## Si3Ge (P-4m2) with Bi on 12.5% of the Ge sites (1.5×10²¹ cm⁻³), ordered alloy, periodic array of neutral dopants, at the undoped r2SCAN lattice, no spin-orbit coupling
HSE06 on r2SCAN geometries results
remark: this method missed its lab check
Drude effective mass in the c direction of the dopant-free host with the same number of electrons in rigid bands: 0.470 m_e
optical effective mass for E ⊥ c (pure host, rigid bands, equal electron count): 0.435 m_e

## Mo-site-doped 2H-MoTe2 (P63/mmc) with an atomic ratio Nb/(Mo + Nb) of 3.12% (4.1×10²⁰ cm⁻³), neutral dopants periodically arranged in the layered bulk, cell fixed to the undoped r2SCAN+rVV10 one, spin-orbit interaction omitted
LAK on r2SCAN+rVV10 geometries results
remark: the same calculation in HSE06 missed its lab check
optical effective mass along c of the undoped host in the rigid-band approximation at the same hole concentration: 1.81 m_e
optical mass m*_opt normal to c (undoped host, rigid bands, same hole concentration): 0.965 m_e

## InGaZnO4 (R3m) with Zr on 25% of the Zn sites (3.1×10²¹ cm⁻³), crystal with Ga and Zn in separate layers, periodic array of neutral dopants, at the undoped r2SCAN lattice, no spin-orbit coupling
r2SCAN meta-GGA results
remark: the same calculation in HSE06 missed its lab check
Drude effective mass in the c direction of the dopant-free host with the same number of electrons in rigid bands: 1.07 m_e
optical effective mass for E ⊥ c (pure host, rigid bands, equal electron count): 0.707 m_e

## R3m InGaZnO4 with 25% of the Zn atoms replaced by La (3.1×10²¹ cm⁻³), crystal with separate Ga and Zn layers, neutral dopants in a periodic supercell, undoped r2SCAN lattice parameters, without SOC
HSE06 on r2SCAN geometries results
remark: this method missed its lab check
Drude effective mass in the c direction of the dopant-free host with the same number of electrons in rigid bands: 1.05 m_e
optical effective mass for E ⊥ c (pure host, rigid bands, equal electron count): 0.532 m_e

## 2H-phase MoS2 (P63/mmc) with 6.25% substitution of As for S (dopant density 2.3×10²¹ cm⁻³), neutral dopants periodically arranged in the layered bulk, cell fixed to the undoped r2SCAN+rVV10 one, spin-orbit interaction omitted
r2SCAN on r2SCAN+rVV10 geometries results
remark: the same calculation in HSE06 missed its lab check
optical effective mass along c of the undoped host in the rigid-band approximation at the same hole concentration: 1.17 m_e
optical mass m*_opt normal to c (undoped host, rigid bands, same hole concentration): 0.885 m_e

## Si3Ge (P-4m2) with P on 1.56% of the Ge sites (1.9×10²⁰ cm⁻³), ordered alloy, periodic array of neutral dopants, at the undoped r2SCAN lattice, no spin-orbit coupling
TASK on r2SCAN geometries results
remark: the same calculation in HSE06 missed its lab check
Drude effective mass in the c direction of the dopant-free host with the same number of electrons in rigid bands: 0.290 m_e
optical effective mass for E ⊥ c (pure host, rigid bands, equal electron count): 0.611 m_e

## Te-doped GaN (P63mc, 1.39% of N sites substituted, 6.1×10²⁰ cm⁻³), without spin-orbit coupling, periodic arrangement of neutral dopant atoms, undoped bulk r2SCAN cell dimensions
TASK on r2SCAN geometries results
remark: the same calculation in HSE06 missed its lab check
Drude effective mass in the c direction of the dopant-free host with the same number of electrons in rigid bands: 0.333 m_e
optical effective mass for E ⊥ c (pure host, rigid bands, equal electron count): 0.379 m_e

## Si-substituted R3m InGaZnO4 (In-site fraction 6.25%, dopant density 7.7×10²⁰ cm⁻³), crystal with separate Ga and Zn layers, neutral dopants in a periodic supercell, undoped r2SCAN lattice parameters, without SOC
r2SCAN meta-GGA results
remark: the same calculation in HSE06 missed its lab check
Drude effective mass in the c direction of the dopant-free host with the same number of electrons in rigid bands: 0.395 m_e
optical effective mass for E ⊥ c (pure host, rigid bands, equal electron count): 0.389 m_e

## Mo-site-doped 2H-MoSe2 (P63/mmc) with an atomic ratio Nb/(Mo + Nb) of 4.17% (6.7×10²⁰ cm⁻³), neutral dopants periodically arranged in the layered bulk, cell fixed to the undoped r2SCAN+rVV10 one, spin-orbit interaction omitted
HSE06 on r2SCAN+rVV10 geometries results
remark: this method missed its lab check
optical effective mass along c of the undoped host in the rigid-band approximation at the same hole concentration: 1.23 m_e
optical mass m*_opt normal to c (undoped host, rigid bands, same hole concentration): 0.806 m_e

## SnO2:Mo (P42/mnm, 4.17% of the Sn sublattice, [Mo] = 1.1×10²¹ cm⁻³), without spin-orbit coupling, periodic arrangement of neutral dopant atoms, undoped bulk r2SCAN cell dimensions
r2SCAN meta-GGA results
remark: the same calculation in HSE06 missed its lab check; dopant states pin the Fermi level, so the carrier count is an estimate
Drude effective mass in the c direction of the dopant-free host with the same number of electrons in rigid bands: 0.227 m_e
optical effective mass for E ⊥ c (pure host, rigid bands, equal electron count): 0.274 m_e

## W-site-doped 2H-WS2 (P63/mmc) with an atomic ratio V/(W + V) of 2% (3.7×10²⁰ cm⁻³), neutral dopants periodically arranged in the layered bulk, cell fixed to the undoped r2SCAN+rVV10 one, spin-orbit interaction omitted
TASK on r2SCAN+rVV10 geometries results
remark: the same calculation in HSE06 missed its lab check
optical effective mass along c of the undoped host in the rigid-band approximation at the same hole concentration: 0.768 m_e
optical mass m*_opt normal to c (undoped host, rigid bands, same hole concentration): 0.651 m_e

## 4H-SiC (P63mc) with Sb on 2.78% of the Si sites (1.3×10²¹ cm⁻³), periodic array of neutral dopants, site beside 4 C (quasi-cubic), at the undoped r2SCAN lattice, site symmetry 3m, no spin-orbit coupling
LAK on r2SCAN geometries results
remark: the same calculation in HSE06 missed its lab check; another form is close in energy, and other methods may prefer it
Drude effective mass in the c direction of the dopant-free host with the same number of electrons in rigid bands: 0.707 m_e
optical effective mass for E ⊥ c (pure host, rigid bands, equal electron count): 0.387 m_e

## Ga-doped Si3Ge (P-4m2, 6.25% of Ge sites substituted, 7.5×10²⁰ cm⁻³), ordered alloy supercell, periodic charge-neutral doping, pristine r2SCAN lattice constants, SOC not included
LAK on r2SCAN geometries results
remark: the same calculation in HSE06 missed its lab check
optical effective mass along c of the undoped host in the rigid-band approximation at the same hole concentration: 0.359 m_e
optical mass m*_opt normal to c (undoped host, rigid bands, same hole concentration): 0.358 m_e

## InGaZnO4 (R3m) with Sn on 6.25% of the In sites (7.7×10²⁰ cm⁻³), crystal with Ga and Zn in separate layers, periodic array of neutral dopants, at the undoped r2SCAN lattice, no spin-orbit coupling
TASK on r2SCAN geometries results
remark: the same calculation in HSE06 missed its lab check
Drude effective mass in the c direction of the dopant-free host with the same number of electrons in rigid bands: 0.414 m_e
optical effective mass for E ⊥ c (pure host, rigid bands, equal electron count): 0.396 m_e

## 4H-SiC (P63mc) with B on 2.78% of the Si sites (1.3×10²¹ cm⁻³), periodic array of neutral dopants, site beside 4 C (hexagonal), at the undoped r2SCAN lattice, site symmetry 3m, no spin-orbit coupling
TASK on r2SCAN geometries results
remark: the same calculation in HSE06 missed its lab check; another form is close in energy, and other methods may prefer it
optical effective mass along c of the undoped host in the rigid-band approximation at the same hole concentration: 0.923 m_e
optical mass m*_opt normal to c (undoped host, rigid bands, same hole concentration): 1.07 m_e

## Zr-doped ZnO (P63mc, 2.08% of Zn sites substituted, 8.8×10²⁰ cm⁻³), without spin-orbit coupling, periodic arrangement of neutral dopant atoms, undoped bulk r2SCAN cell dimensions
LAK on r2SCAN geometries results
remark: the same calculation in HSE06 missed its lab check
Drude effective mass in the c direction of the dopant-free host with the same number of electrons in rigid bands: 0.508 m_e
optical effective mass for E ⊥ c (pure host, rigid bands, equal electron count): 0.526 m_e

## heavily hydrogen-doped SnO2 (P42/mnm) with 1.04% oxygen-site substitution (5.7×10²⁰ cm⁻³), without spin-orbit coupling, periodic arrangement of neutral dopant atoms, undoped bulk r2SCAN cell dimensions
LAK on r2SCAN geometries results
remark: the same calculation in HSE06 missed its lab check
Drude effective mass in the c direction of the dopant-free host with the same number of electrons in rigid bands: 0.309 m_e
optical effective mass for E ⊥ c (pure host, rigid bands, equal electron count): 0.376 m_e

## InGaZnO4 (R3m) with Ge on 6.25% of the In sites (7.7×10²⁰ cm⁻³), crystal with Ga and Zn in separate layers, periodic array of neutral dopants, at the undoped r2SCAN lattice, no spin-orbit coupling
LAK on r2SCAN geometries results
remark: the same calculation in HSE06 missed its lab check
Drude effective mass in the c direction of the dopant-free host with the same number of electrons in rigid bands: 0.400 m_e
optical effective mass for E ⊥ c (pure host, rigid bands, equal electron count): 0.391 m_e

## Sb-doped Si3Ge (P-4m2, 3.12% of Ge sites substituted, 3.8×10²⁰ cm⁻³), ordered alloy supercell, periodic charge-neutral doping, pristine r2SCAN lattice constants, SOC not included
LAK on r2SCAN geometries results
remark: the same calculation in HSE06 missed its lab check
Drude effective mass in the c direction of the dopant-free host with the same number of electrons in rigid bands: 0.368 m_e
optical effective mass for E ⊥ c (pure host, rigid bands, equal electron count): 0.487 m_e

## InGaZnO4 (R3m) with Lu on 6.25% of the Zn sites (7.7×10²⁰ cm⁻³), crystal with Ga and Zn in separate layers, periodic array of neutral dopants, at the undoped r2SCAN lattice, no spin-orbit coupling
r2SCAN meta-GGA results
remark: the same calculation in HSE06 missed its lab check
Drude effective mass in the c direction of the dopant-free host with the same number of electrons in rigid bands: 0.395 m_e
optical effective mass for E ⊥ c (pure host, rigid bands, equal electron count): 0.389 m_e

## R3m InGaZnO4 with 11.1% of the Ga atoms replaced by Nb (1.4×10²¹ cm⁻³), Ga and Zn on separate crystal planes, periodically arranged neutral dopants, cell fixed to the undoped r2SCAN one, site point group m, spin-orbit interaction omitted
HSE06 on r2SCAN geometries results
remark: this method missed its lab check; another form is close in energy, and other methods may prefer it
Drude effective mass in the c direction of the dopant-free host with the same number of electrons in rigid bands: 0.534 m_e
optical effective mass for E ⊥ c (pure host, rigid bands, equal electron count): 0.424 m_e

## InGaZnO4 (R3m) with Ta on 25% of the Ga sites (3.1×10²¹ cm⁻³), crystal with Ga and Zn in separate layers, periodic array of neutral dopants, at the undoped r2SCAN lattice, no spin-orbit coupling
HSE06 on r2SCAN geometries results
remark: this method missed its lab check; dopant states pin the Fermi level, so the carrier count is an estimate
Drude effective mass in the c direction of the dopant-free host with the same number of electrons in rigid bands: 0.999 m_e
optical effective mass for E ⊥ c (pure host, rigid bands, equal electron count): 0.593 m_e

## aluminum-doped 4H-SiC (P6_3mc) with [Al_Si] = 3.8×10²⁰ cm⁻³ (0.781% of that sublattice), neutral dopant in a periodic supercell, hexagonal site with 4 C neighbors, undoped r2SCAN lattice parameters, 3m site symmetry, without SOC
TASK on r2SCAN geometries results
remark: the same calculation in HSE06 missed its lab check; another form is close in energy, and other methods may prefer it
optical effective mass along c of the undoped host in the rigid-band approximation at the same hole concentration: 1.13 m_e
optical mass m*_opt normal to c (undoped host, rigid bands, same hole concentration): 1.14 m_e

## R3m InGaZnO4 with 25% of the In atoms replaced by Ti (3.1×10²¹ cm⁻³), crystal with separate Ga and Zn layers, neutral dopants in a periodic supercell, undoped r2SCAN lattice parameters, without SOC
LAK on r2SCAN geometries results
remark: the same calculation in HSE06 missed its lab check; dopant states pin the Fermi level, so the carrier count is an estimate
Drude effective mass in the c direction of the dopant-free host with the same number of electrons in rigid bands: 0.341 m_e
optical effective mass for E ⊥ c (pure host, rigid bands, equal electron count): 0.339 m_e

## Ti-doped ZnO (P63mc, 2.08% of Zn sites substituted, 8.8×10²⁰ cm⁻³), without spin-orbit coupling, periodic arrangement of neutral dopant atoms, undoped bulk r2SCAN cell dimensions
r2SCAN meta-GGA results
remark: the same calculation in HSE06 missed its lab check
Drude effective mass in the c direction of the dopant-free host with the same number of electrons in rigid bands: 0.509 m_e
optical effective mass for E ⊥ c (pure host, rigid bands, equal electron count): 0.530 m_e

## 4H-SiC (P63mc) with Ga on 2.08% of the Si sites (1.0×10²¹ cm⁻³), periodic array of neutral dopants, site beside 4 C (hexagonal), at the undoped r2SCAN lattice, site symmetry 3m, no spin-orbit coupling
TASK on r2SCAN geometries results
remark: the same calculation in HSE06 missed its lab check; another form is close in energy, and other methods may prefer it
optical effective mass along c of the undoped host in the rigid-band approximation at the same hole concentration: 0.942 m_e
optical mass m*_opt normal to c (undoped host, rigid bands, same hole concentration): 1.07 m_e

## InGaZnO4 (R3m) with Nb on 6.25% of the Zn sites (7.7×10²⁰ cm⁻³), crystal with Ga and Zn in separate layers, periodic array of neutral dopants, at the undoped r2SCAN lattice, no spin-orbit coupling
r2SCAN meta-GGA results
remark: the same calculation in HSE06 missed its lab check; dopant states pin the Fermi level, so the carrier count is an estimate
Drude effective mass in the c direction of the dopant-free host with the same number of electrons in rigid bands: 0.457 m_e
optical effective mass for E ⊥ c (pure host, rigid bands, equal electron count): 0.428 m_e

## InGaZnO4 (R3m) with Sb on 6.25% of the Zn sites (7.7×10²⁰ cm⁻³), crystal with Ga and Zn in separate layers, periodic array of neutral dopants, at the undoped r2SCAN lattice, site symmetry m, no spin-orbit coupling
TASK on r2SCAN geometries results
remark: the same calculation in HSE06 missed its lab check
Drude effective mass in the c direction of the dopant-free host with the same number of electrons in rigid bands: 0.414 m_e
optical effective mass for E ⊥ c (pure host, rigid bands, equal electron count): 0.396 m_e

## ZnO (P63mc) with Y on 6.25% of the Zn sites (2.6×10²¹ cm⁻³), periodic array of neutral dopants, at the undoped r2SCAN lattice, no spin-orbit coupling
TASK on r2SCAN geometries results
remark: the same calculation in HSE06 missed its lab check
Drude effective mass in the c direction of the dopant-free host with the same number of electrons in rigid bands: 0.545 m_e
optical effective mass for E ⊥ c (pure host, rigid bands, equal electron count): 0.567 m_e

## Mo-site-doped 2H-MoS2 (P63/mmc) with an atomic ratio Ta/(Mo + Ta) of 4.17% (7.7×10²⁰ cm⁻³), neutral dopants periodically arranged in the layered bulk, cell fixed to the undoped r2SCAN+rVV10 one, spin-orbit interaction omitted
HSE06 on r2SCAN+rVV10 geometries results
remark: this method missed its lab check
optical effective mass along c of the undoped host in the rigid-band approximation at the same hole concentration: 0.991 m_e
optical mass m*_opt normal to c (undoped host, rigid bands, same hole concentration): 0.732 m_e

## R3m InGaZnO4 with 11.1% of the In atoms replaced by Si (1.4×10²¹ cm⁻³), crystal with separate Ga and Zn layers, neutral dopants in a periodic supercell, undoped r2SCAN lattice parameters, without SOC
TASK on r2SCAN geometries results
remark: the same calculation in HSE06 missed its lab check
Drude effective mass in the c direction of the dopant-free host with the same number of electrons in rigid bands: 0.557 m_e
optical effective mass for E ⊥ c (pure host, rigid bands, equal electron count): 0.444 m_e

## SnO2:H (P42/mnm, 2.08% of the O sublattice, [H] = 1.1×10²¹ cm⁻³), without spin-orbit coupling, periodic arrangement of neutral dopant atoms, undoped bulk r2SCAN cell dimensions
r2SCAN meta-GGA results
remark: the same calculation in HSE06 missed its lab check
Drude effective mass in the c direction of the dopant-free host with the same number of electrons in rigid bands: 0.356 m_e
optical effective mass for E ⊥ c (pure host, rigid bands, equal electron count): 0.435 m_e